Simulation summary

We ran r2SCAN meta-GGA on N substituting for O in NaO4I [C2/c] (1 in 16) and found that its unit cell dimension a is 7.455 Å, its cell parameter along the b axis is 11.87 Å, its c lattice constant is 5.297 Å, its mean separation between the doped site and its nearest neighbour (NN) is 1.902 Å and its atomic volume change ΔΩ/Ω0 is 1.190 %.